baddeleyite-type HfO2, vacant oxygen site complexed with a titanium atom occupying a hafnium lattice site (VO–TiHf), charge -1, spin 1/2, on the O site with 3 Hf at a mean 2.08 Å, about C1 symmetry, nucleus: Hf with 7 O at 2.05 to 2.24 Å, 3.55 Å from the atom with the most spin / r2SCAN on HSE06 geometries (remark: hardly checked against measurements for such a metal; the isotropic part lacks core polarization) / isotropic hyperfine coupling constant of ¹⁷⁷Hf: 7.49 MHz / axial part (A∥ − A_iso)/2 of the ¹⁷⁷Hf hyperfine tensor: -0.28 MHz